Within rev-vdW-DF2, the transition state for diffusion of F into the Si-terminated tetragonal MoSi2(112) surface (the most weakly bound atom of an adsorbed layer of 4.8 F atoms/nm² (4 per cell), with the others left on the surface, between its most stable site on the surface and that up to 2.15 Å deep) (remark: the highest saddle may be that of a move along the surface; the saddle leads to a state with a displaced host atom) is found to have a height of F above the clean surface's top atoms of 1.10 Å, a distance from F to the nearest Si of 1.73 Å, a distance from F to the nearest other F of the layer of 2.52 Å and a Bader charge of F of -0.89 e.
subsurface interstitial F under the Al-terminated RuAl(100) surface (the most weakly bound atom of an adsorbed layer of 9.8 F atoms/nm² (7 per cell), with the others left on the surface, most stable site 2.15 to 4.3 Å deep) was studied in rev-vdW-DF2, where its height of F above the clean surface's top atoms equals -2.16 Å, its distance from F to the nearest Al equals 1.87 Å, its distance from F to the nearest Ru equals 2.09 Å, its distance from F to the nearest other F of the layer equals 3.71 Å and its Bader charge of F equals -0.94 e.